{"formula": "NbS2H", "sg": "R3m", "xc": "rev-vdW-DF2", "bulk modulus [GPa]": 57}
{"formula": "InAsS4", "sg": "I-4", "xc": "PET-OMat-S (machine-learned potential)", "bulk modulus [GPa]": 13}
{"formula": "Ti2LiAl3", "sg": "Cmmm", "xc": "DFT-PBEsol", "bulk modulus [GPa]": 93}
{"formula": "HfAuIn", "sg": "F-43m", "xc": "PET-MAD-S 1.6 (machine-learned potential)", "bulk modulus [GPa]": 118}